Simulation summary

Task: estimate the rev-vdW-DF2 result for *SiF2I2 → *SiF2I + *I on the Co/Si-terminated CoSi2(110) facet (remark: this method missed its lab check).
Answer: E_TS − E_IS, with the adsorbed reactant as initial state 0.13 eV and E_TS − E(gas-phase reactant) -0.69 eV

Task: estimate the one-shot HSE06 on r2SCAN+rVV10 orbitals and geometries result for a free-standing (10-11) film of 6 cation layers cut from hexagonal (P-3m1) La2O3 (indexed on a 3.9 × 3.9 × 6.1 Å cell, 2×1 cell, with 5 H2O taken up on each face per 55 Å² cell) (remark: not checked against measurements; sensitive to the arrangement of H).
Answer: ionisation energy minus that of the adsorbate-free film (taken from the bulk valence band edge, mean of both sides) 3.41 eV

Q: What does r²SCAN give for ZnSe (F-43m) with As on 3.12% of the Se sites (6.9×10²⁰ cm⁻³) (periodic array of neutral dopants, at the undoped r2SCAN lattice, no spin-orbit coupling) (remark: the same calculation in HSE06 missed its lab check)?
A: The theoretical Δ(E_C − E_V) of the pristine host with the same density p of jellium-compensated holes is 0.019 eV, the absorption-edge upshift ΔE (undoped host + jellium, same hole concentration p) is 0.290 eV, the conductivity effective mass of the undoped host with an equal hole concentration in jellium is 0.698 m_e and the unscreened plasma energy of the undoped host at the same hole concentration with a jellium background is 1.16 eV.

Task: estimate the HSE06 result for N on O's site near the interface of amorphous HfO2 on amorphous InGa3Zn2O8 (0.1 Å into the amorphous InGa3Zn2O8 from interface 1, at a site bonded to 2 Hf + 1 In) (remark: one site in one model; one charge is only metastable; the glass itself may hold the carrier; includes a wider rearrangement of the stack; not converged with the cell's size; its depth differs with its charge; this method missed its lab check; includes rebonding).
Answer: configuration-coordinate difference ΔQ between the +1 and 0 charge states 47.2 amu^½ Å

Q: What does r²SCAN give for an O atom (bonded to 3 In; 2.59 Å from the defect) at interstitial H (charge -1; as H on metal; nearest metals In at 1.9 Å, In at 1.9 Å, Zn at 2.3 Å, In at 2.7 Å and Ga at 3.3 Å) in non-crystalline In–Ga–Zn oxide with [In]:[Ga]:[Zn] = 3:2:1 (remark: such values missed their lab check; a learned potential made the glass; usually not the lowest form at this charge)?
A: The oxygen-17 quadrupolar coupling C_Q is 5.57 MHz and the asymmetry parameter of the nuclear quadrupole interaction is 0.20.

Q: What does r2SCAN+rVV10 give for the band of the skeletal bend at CH bonded to two C and Ru (mixed with the antisymmetric Ru-C stretch of CH bonded to two C and Ru; 4 modes per cell) at the reacting site after the step RuCp2 → Ru(C5H5)* + C5H5* on Ru(0001) with a (2×2) O adlayer at quarter-monolayer coverage in hcp hollows (in-plane cell area of 1.0 nm²) (remark: the product may have lower forms)?
A: The share of the assigned vibration in the band is 73 %.

Q: What does r²SCAN give for an In atom (bonded to 5 O at 2.01 to 2.45 Å) in In-Ga-O in the amorphous phase (In:Ga at. ratio 1:1) (melt-quench model no. 7, without defects) (remark: such values missed their lab check, which had only other elements; a learned potential made the glass)?
A: The ¹¹⁵In quadrupole coupling C_Q (eQV_zz/h) is -278 MHz and the asymmetry parameter of the nuclear quadrupole interaction is 0.16.

Task: estimate the HSE06 on r2SCAN+rVV10 geometries result for layered hexagonal BeO doped with 16.7 cat% Mg, held flat (zero external stress, random alloy modelled by one Be40Mg8O48 SQS) (remark: not checked against measurements).
Answer: ΔE_VBM with respect to the wurtzite phase (aligned at anion sites) 0.33 eV and ΔCBM vs. wurtzite, anion alignment -0.85 eV

Task: estimate the HSE06 ΔSCF on r2SCAN geometries result for an In atom (with a share of the trapped electrons; neighbours O at 2.15, 2.16, 2.23 and 2.32 Å; nearest metal Ga at 2.97 Å; 1.83 Å from the defect) at an O vacancy (charge 0; the missing O was bonded to 1 In and 2 Ga; nearest metals Ga at 1.8 Å, In at 1.8 Å, Ga at 2.6 Å, Ga at 3.3 Å and Ga at 3.3 Å) in amorphous In-Ga-Zn oxide (In:Ga:Zn = 1:4:1) (remark: not checked against measurements; a learned potential made the glass).
Answer: In 3d BE shift vs. mean In BE of the defect-free film -0.59 eV

Q: What does rev-vdW-DF2 give for the band of the antisymmetric deformation of SiH3 bonded to Si (2 modes per cell) at the reacting site after the step Si2H6(g) → SiH3* + SiH3* (at the two atoms of one dimer (bare Si and bare C)) on Si(001)-(2×1):H surface (termination intact outside the sites involved) (in-plane cell area of 2.4 nm²) (remark: not checked against measurements; the product may have lower forms)?
A: The infrared intensity per cell for polarization perpendicular to the surface is 7.7 km/mol.

Task: estimate the LAK on r2SCAN geometries result for an O atom (bonded to 1 In, 2 Ga and 1 Zn; 2.99 Å from the defect) at an O vacancy with one H 2.9 Å away (charge -1; as H on metal; the missing O was bonded to 1 Ga and 2 Zn; the metals nearest to the vacant site are Ga at 1.5 Å, Zn at 1.7 Å, Zn at 1.8 Å, Zn at 2.7 Å and Ga at 3.3 Å) in non-crystalline In–Ga–Zn oxide with [In]:[Ga]:[Zn] = 1:3:6 (remark: such values missed their lab check; a learned potential made the glass; metals trap two of the electrons, and in HSE06 such forms are almost never as stable as charge +1).
Answer: oxygen-17 quadrupolar coupling C_Q 3.58 MHz

Task: estimate the LAK on r2SCAN geometries result for Zn2SnO4 (P4122) with Si on 6.25% of the Zn sites (1.5×10²¹ cm⁻³) (periodic array of neutral dopants, site beside 4 O, at the undoped r2SCAN lattice, site symmetry 2, no spin-orbit coupling) (remark: not checked against measurements; another form is close in energy, and other methods may prefer it).
Answer: E_F − E_C (rigid-band approximation, undoped host at the same electron concentration) 1.902 eV and D(E_F) for rigid bands of the pure host at matched electron density 3.5e+21 per eV per cm³

Task: estimate the r2SCAN on HSE06 geometries result for the V(Ga)-W(In) complex in monoclinic indium gallium zinc oxide (P2/m) (Ga and Zn ordered in rows, charge -1, spin 1/2, on the In site with 6 O at a mean 2.19 Å, about C1 symmetry, nucleus: W with 6 O at 1.80 to 2.10 Å, part of the defect and with the most spin) (remark: transition-metal guests' couplings missed their lab check; sensitive to the k-mesh; the orbital term is left out, and may be large; the isotropic part lacks core polarization; in a test radical the isotropic part was over 25% off the all-electron value).
Answer: axial part b of the tungsten-183 hyperfine interaction (A∥ = a_iso + 2b) -29.2 MHz

Q: What does r²SCAN give for an O atom (neighbours Zn at 1.90 Å (which has 4 O), Zn at 1.92 Å (4 O), Zn at 1.96 Å (4 O), Zn at 2.16 Å (4 O); 3.8 Å from the defect) at an O vacancy holding one H (charge -1; as H on metal; the missing O was bonded to 2 In and 2 Zn; nearest metals Zn at 1.9 Å, In at 1.9 Å, Zn at 2.4 Å, In at 2.6 Å and Zn at 3.0 Å) in In-Zn-O in the amorphous phase (In:Zn at. ratio 1:2) (remark: such values missed their lab check; a learned potential made the glass; it may ionize in a larger cell; metals trap two of the electrons, and in HSE06 such forms are almost never as stable as charge +1)?
A: The oxygen-17 quadrupolar coupling C_Q is 3.09 MHz and the asymmetry parameter of the nuclear quadrupole interaction is 0.50.

Task: estimate the LDA result for tetragonal (P42/nmc) Hf0.5Zr0.5O2 with Y on 9.38% of the cation sites and V on 9.38% of the cation sites (stress-free, one quasi-random Hf13Zr13Y3V3O64 cell) (remark: not checked against measurements).
Answer: smallest pseudocubic lattice constant 5.030 Å, intermediate pseudocubic lattice parameter 5.058 Å and longest pseudocubic lattice parameter 5.116 Å

Task: estimate the r2SCAN + T-matrix and Boltzmann transport result for La on C's site in 4H-SiC (P63mc) (4H polytype, hexagonal (h) C site, charge +3, La relaxed off the site, no free-carrier scattering, 1e20 defects/cm³) (remark: this method missed its lab check on dopants that give free carriers; the defect's scattering is probably a little low).
Answer: average phonon-defect relaxation rate 1/τ at 2 THz, force-constant change only 0.81 ns⁻¹, average phonon-defect relaxation rate 1/τ at 3 THz, force-constant change only 5.9 ns⁻¹, average phonon-defect relaxation rate 1/τ at 4 THz, force-constant change only 49 ns⁻¹, average phonon-defect relaxation rate 1/τ at 6 THz, force-constant change only 200 ns⁻¹, average phonon-defect relaxation rate 1/τ at 8 THz, force-constant change only 230 ns⁻¹ and average phonon-defect relaxation rate 1/τ at 12 THz, force-constant change only 200 ns⁻¹